{"compound": "Pd2Si", "space_group": "P-62m, hexagonal", "system": "chlorine in an interstitial position, most stable site, Cl next to 9 Pd and 2 Si, host Si displaced off the lattice sites", "method": "r2SCAN", "minimum Cl-Pd distance [Å]": 2.47, "minimum Cl-Si distance [Å]": 2.95, "Cl–vacancy distance (vacancy on the nearest ideal Si site) [Å]": 1.75}